Calculated properties

Task: estimate the r2SCAN result for Sc2Ta5VRu8 (I4/mmm).
Answer: average volume per atom 15.5 Å³/atom